Compound	Case	Theory	ΔE_B(Al 2p3/2) relative to the substrate line [eV]	Al 2p3/2 core-level shift excluding final-state screening, relative to the same line of the substrate [eV]	Final-state contribution to the Al 2p3/2 core-level shift relative to the substrate peak [eV]
OH-terminated α-Al2O3(1-102) with terminal and bridging OH densities of 4.1 and 4.1 nm⁻², respectively	surface Al atom (bonded to 5 O; 1.8 Å below the surface's top heavy atom; one of 5 alike)	r²SCAN ΔSCF on r²SCAN+rVV10 geometries	0.47	0.26	0.21